Al4C3 (No. 164), carriers: electrons | PBEsol, with HSE06's band energies | acoustic phonons' share of the electrons' resistance, to the nearest 5% 5 % | electrons' density-of-states mass on HSE06's bands 0.58 mₑ
Li2PrGaS4 (No. 121), carriers: electrons | PBEsol, with HSE06's band energies | acoustic phonons' share of the electrons' resistance, to the nearest 5% 5 % | electrons' density-of-states mass on HSE06's bands 2.68 mₑ
HgCd3S4 (P-43m) | PBEsol, with HSE06's band energies | acoustic phonons' share of the electrons' resistance, to the nearest 5% 5 % | momentum relaxation time of electrons 45 fs | electron mobility from full matrix elements, along the best axis 510 cm²/(V s) | size of the Seebeck coefficient with 10¹⁸ electrons per cm³, by that model 220 μV/K | electrons' density-of-states mass on HSE06's bands 0.15 mₑ | weighted electron mobility, the mobility times the density-of-states mass to the power 3/2 29 cm²/(V s)
CuBS2 (I-42d), carriers: electrons | PBEsol, with HSE06's band energies | acoustic phonons' share of the electrons' resistance, to the nearest 5% 30 % | electrons' density-of-states mass on HSE06's bands 0.43 mₑ
anatase (TiO2) | PBEsol, with HSE06's band energies | acoustic phonons' share of the electrons' resistance, to the nearest 5% 5 % | momentum relaxation time of electrons 63 fs | electron mobility from full matrix elements, along the best axis 240 cm²/(V s) | size of the Seebeck coefficient with 10¹⁸ electrons per cm³, by that model 430 μV/K | electrons' density-of-states mass on HSE06's bands 0.87 mₑ | acoustic phonons' share of the holes' resistance, to the nearest 5% 5 %
wurtzite SiC | PBEsol, with HSE06's band energies | acoustic phonons' share of the electrons' resistance, to the nearest 5% 20 % | momentum relaxation time of electrons 340 fs | electron mobility from full matrix elements, along the best axis 2300 cm²/(V s) | size of the Seebeck coefficient with 10¹⁸ electrons per cm³, by that model 370 μV/K | electrons' density-of-states mass on HSE06's bands 0.56 mₑ | electron mobility in the basal plane, where the crystal is tetragonal, trigonal or hexagonal 1400 cm²/(V s)
BaSn2Te3 (No. 164), carriers: both | PBEsol, with HSE06's band energies | acoustic phonons' share of the electrons' resistance, to the nearest 5% 5 % | electrons' density-of-states mass on HSE06's bands 0.24 mₑ | hole mobility from full matrix elements, along the best axis 260 cm²/(V s) | hole mobility in the basal plane, where the crystal is tetragonal, trigonal or hexagonal 260 cm²/(V s) | hole mobility along c, where the crystal is tetragonal, trigonal or hexagonal 110 cm²/(V s) | weighted hole mobility, the mobility times the density-of-states mass to the power 3/2 25 cm²/(V s)
BaAg2O2 (No. 141), carriers: electrons | PBEsol, with HSE06's band energies | acoustic phonons' share of the electrons' resistance, to the nearest 5% 0.00 % | electrons' density-of-states mass on HSE06's bands 1.32 mₑ
ordered ZnGe0.5Si0.5N2 (No. 82), carriers: electrons | PBEsol, with HSE06's band energies | acoustic phonons' share of the electrons' resistance, to the nearest 5% 5 % | electrons' density-of-states mass on HSE06's bands 0.28 mₑ
YInN2 (R-3m), carriers: electrons | PBEsol, with HSE06's band energies | acoustic phonons' share of the electrons' resistance, to the nearest 5% 0.00 % | electrons' density-of-states mass on HSE06's bands 0.20 mₑ
wurtzite BeTe (P63mc), carriers: electrons | PBEsol, with HSE06's band energies | acoustic phonons' share of the electrons' resistance, to the nearest 5% 40 % | electrons' density-of-states mass on HSE06's bands 1.36 mₑ
Rb2Sn2S3 (No. 199) | PBEsol, with HSE06's band energies | acoustic phonons' share of the electrons' resistance, to the nearest 5% 5 % | momentum relaxation time of electrons 18 fs | electron mobility from full matrix elements, along the best axis 40 cm²/(V s) | size of the Seebeck coefficient with 10¹⁸ electrons per cm³, by that model 420 μV/K | electrons' density-of-states mass on HSE06's bands 0.86 mₑ | acoustic phonons' share of the holes' resistance, to the nearest 5% 0.00 %
ordered Cd0.5Zn0.5Se (No. 156), carriers: electrons | PBEsol, with HSE06's band energies | acoustic phonons' share of the electrons' resistance, to the nearest 5% 5 % | electrons' density-of-states mass on HSE06's bands 0.13 mₑ
TmBiO3 (R-3), carriers: electrons | PBEsol, with HSE06's band energies | acoustic phonons' share of the electrons' resistance, to the nearest 5% 5 % | electrons' density-of-states mass on HSE06's bands 0.85 mₑ
1T-PtS2 (No. 164), carriers: electrons | PBEsol, with HSE06's band energies | acoustic phonons' share of the electrons' resistance, to the nearest 5% 45 % | electrons' density-of-states mass on HSE06's bands 1.53 mₑ
ZnBeS2 (No. 122), carriers: both | PBEsol, with HSE06's band energies | acoustic phonons' share of the electrons' resistance, to the nearest 5% 10 % | electrons' density-of-states mass on HSE06's bands 0.41 mₑ | hole mobility from full matrix elements, along the best axis 59 cm²/(V s) | hole mobility in the basal plane, where the crystal is tetragonal, trigonal or hexagonal 56 cm²/(V s) | hole mobility along c, where the crystal is tetragonal, trigonal or hexagonal 59 cm²/(V s) | weighted hole mobility, the mobility times the density-of-states mass to the power 3/2 74 cm²/(V s)